formula & symmetry & case & functional & remark & result \\
\hline
Ti₄SiC₂S & P6̄m2 & V_Si⁰ center, supercell of 32 atoms & r2SCAN-L & - & electronic DOS in a window of about ±0.4 eV centered on the Fermi energy 0.445 states/eV per atom \\
HfCaO₃ & R3̄ & (112̄0) surface, film thickness 8.3 Å & PBEsol & - & electron affinity (EA) 2.30 eV \\
AlGa₇As₇Sb & R3m & Alᵢ⁰ center, supercell of 48 atoms & HSE06 & - & calculated max. energy gap near E_F 0.810 eV; calculated highest occupied to lowest unoccupied eigenvalue gap 0.000 eV \\
Cd₂OS & Pnma & V_Cd⁰ center (4-fold site), supercell of 32 atoms & r2SCAN+D4 & doubtful & cell spin magnetic moment 0.409 μ_B; largest on-site spin moment 0.064 μ_B \\